DFT results

Crystal	Space group	Case	Functional	Result
rhombohedral NbSnPtS₆	R3	-	DFT-r2SCAN	DOS near EF (about ±0.2 eV) 0.414 states/eV per atom
orthorhombic Cd₄SSe₃	Pmm2	same cell size and shape as Hg₄SSe₃	DFT-PBEsol	hole eff. mass (directional harmonic avg.) 0.172 m0